Compound; System; Functional; Remark; Force acting on the projectile [eV/Å]; Internuclear distance between the projectile and the closest Ga atom [Å]; Projectile depth coordinate measured from the host's highest atom (positive into the solid) [Å]; Projectile kinetic energy [eV]
GaN(0001), with three Cl for every four top Ga atoms; one impact of a neutral 25 eV Xe atom, incident along the normal, on a line that passes 1.42 Å from Cl 1.8 Å above the top and 0.16 Å from Ga 0.1 Å below the top, slab at 0 K, at the moment of the greatest force on the projectile; r²SCAN molecular dynamics; one trajectory, not a mean; 14.9; 2.06; -1.49; 4.36